DFT results

Ba1 Cu1 In1 Sn1 (R3m, rhombohedral), at the lattice parameters of BaPdInSn / r2SCAN / bulk resistivity at room temperature 55.7 micro-ohm cm
B4 Sc1 Ti1 (P6/mmm, hexagonal) / r2SCAN (remark: doubtful: two programs disagree under PBEsol) / bulk resistivity at room temperature 7.1 micro-ohm cm
Ag2 B1 Mg2 Pt4 (I4/mmm, tetragonal) / PBEsol / bulk resistivity at room temperature 8.0 micro-ohm cm
P1 Pd5 Sn1 (P4/mmm, tetragonal) / PBEsol / bulk resistivity at room temperature 18.2 micro-ohm cm
Al3 Cu1 Ti2 (Cmmm, orthorhombic), at the lattice parameters of Ti2PtAl3 / r2SCAN / bulk resistivity at room temperature 19.0 micro-ohm cm
Au3 Ir1 (I4/mmm, tetragonal), at the lattice parameters of IrPt3 / r2SCAN / bulk resistivity at room temperature 10.9 micro-ohm cm
CaNiAsN (P4/nmm) / PBEsol / bulk resistivity at room temperature 38.6 micro-ohm cm
Pt6 Ti1 Zn1 (P4/mmm, tetragonal) / r2SCAN / bulk resistivity at room temperature 19.8 micro-ohm cm
Nb2 Si6 Ti1 (C222, orthorhombic) / r2SCAN / bulk resistivity at room temperature 16.2 micro-ohm cm
Ga1 Hf1 Zn1 (Imma, orthorhombic), at the lattice parameters of HfGaAl / PBEsol / bulk resistivity at room temperature 27.3 micro-ohm cm
Cd2 Y1 (Fd-3m, cubic), at the lattice parameters of Mg2Y / r2SCAN / bulk resistivity at room temperature 49.3 micro-ohm cm
Au1 Cu6 Ge1 (P-6m2, hexagonal) / PBEsol / bulk resistivity at room temperature 9.6 micro-ohm cm